First-principles data

With r2SCAN, we obtain for CsBrF4 (Immm) a mean Bader charge (Cs) of 0.95 e, a mean Bader charge (Br) of 1.51 e and a mean Bader charge (F) of -0.62 e.

Calculations on KAgTeF6 (P3) with r2SCAN yield a mean Bader charge (K) of 0.91 e, a mean Bader charge (Ag) of 0.78 e, a mean Bader charge (Te) of 2.76 e and a mean Bader charge (F) of -0.74 e.

Calculations on RbK2CdH5 (I4/mcm) with r2SCAN yield a mean Bader charge (Rb) of 0.80 e, a mean Bader charge (K) of 0.80 e, a mean Bader charge (Cd) of 0.49 e and a mean Bader charge (H) of -0.58 e.

With r²SCAN+U, we obtain for Ni2PtF8 (C2/m) a mean Bader charge (Ni) of 1.53 e, a mean Bader charge (Pt) of 2.06 e and a mean Bader charge (F) of -0.64 e.

Calculations on tetragonal YZr₂Al₂ intermetallic (P4/mbm, no. 127) with r2SCAN yield a mean Bader charge (Y) of 1.23 e, a mean Bader charge (Zr) of 0.70 e and a mean Bader charge (Al) of -1.31 e.

Calculations on cubic NbFeSb (niobium iron antimonide) (F-43m, no. 216) with r2SCAN yield a mean Bader charge (Nb) of 1.09 e, a mean Bader charge (Fe) of -0.69 e and a mean Bader charge (Sb) of -0.40 e.

With r2SCAN, we obtain for BaAuZn (Immm) a mean Bader charge (Ba) of 1.27 e, a mean Bader charge (Au) of -1.07 e and a mean Bader charge (Zn) of -0.20 e.

Calculations on rhombohedral AgBi₂RuO₆ (silver bismuth ruthenium oxide) (R3, no. 146) with r2SCAN yield a mean Bader charge (Ag) of 0.69 e, a mean Bader charge (Bi) of 1.98 e, a mean Bader charge (Ru) of 2.01 e and a mean Bader charge (O) of -1.11 e.